DFT results

amorphous SiO2 with 4.1 OH per nm², band of the skeletal bend at N bonded to two C and Hf (mixed with the skeletal bend at Hf bonded to two N and two O; one mode per cell) at the reacting site before the step (O)2Hf(NEtMe)2* + H2O → (O)2Hf(NEtMe)(OH)* + HNEtMe (earlier: Hf(NEtMe)4 binds at O-H and loses NEtMe as HNEtMe, then the grafted group loses NEtMe as HNEtMe to another O-H), 1.5 nm² cell by rev-vdW-DF2 (remark: not checked against measurements; one small patch, and a learned potential made the glass) => infrared intensity (per cell, field normal to the surface) 5.6 km/mol